DFT results

We ran Boltzmann equation in the hybrid HSE06, with Al's mass set to 69.7 on delafossite CuAlO2 (space group R-3m) (temperature: 300, mass of: Al, mass: 69.7) and found that its average κL at room temperature (HSE06 BTE, one element's mass modified) is 47.37 W m⁻¹ K⁻¹, its phonon thermal conductivity κph in the best heat-conducting direction at room temperature from HSE06 Boltzmann transport, with the mass of one atomic species altered is 63.87 W m⁻¹ K⁻¹, its phonon thermal conductivity κph in the lowest-κ direction at room temperature, from the Boltzmann equation with the HSE06 hybrid functional and a modified mass for one element is 39.11 W m⁻¹ K⁻¹, its lattice thermal conductivity anisotropy ratio κ_max/κ_min at room temperature (BTE, HSE06, one element's mass changed) is 1.63, its average κL without isotope scattering at room temperature (HSE06 BTE, one element's mass modified) is 48.02 W m⁻¹ K⁻¹ and its phonon ⟨Γ/ω⟩ at room temperature (HSE06, BTE, modified mass for one element) is 1.10 %.
When spinel ZnCo2O4 (temperature: 300, mass of: Co, mass: 27.0) is calculated with Boltzmann equation in the hybrid HSE06, with Co's mass set to 27, the average κL at room temperature (HSE06 BTE, one element's mass modified) is 47.88 W m⁻¹ K⁻¹, the phonon thermal conductivity κph in the best heat-conducting direction at room temperature from HSE06 Boltzmann transport, with the mass of one atomic species altered is 47.88 W m⁻¹ K⁻¹, the phonon thermal conductivity κph in the lowest-κ direction at room temperature, from the Boltzmann equation with the HSE06 hybrid functional and a modified mass for one element is 47.88 W m⁻¹ K⁻¹, the lattice thermal conductivity anisotropy ratio κ_max/κ_min at room temperature (BTE, HSE06, one element's mass changed) is 1.00, the average κL without isotope scattering at room temperature (HSE06 BTE, one element's mass modified) is 49.90 W m⁻¹ K⁻¹ and the phonon ⟨Γ/ω⟩ at room temperature (HSE06, BTE, modified mass for one element) is 0.47 %.